DFT results

We ran r2SCAN on HSE06 geometries on N on O's site next to a vacancy of O in α-Al2O3 (R-3c) (charge +2, spin 1/2, about C1 symmetry, nucleus: Al with 4 O at 1.75 to 1.96 Å and 1 N at 1.86 Å, 1.86 Å from the atom with the most spin) (remark: the sign means little, as η is near 1) and found that its quadrupole coupling eQVzz/h of ²⁷Al is 7.44 MHz.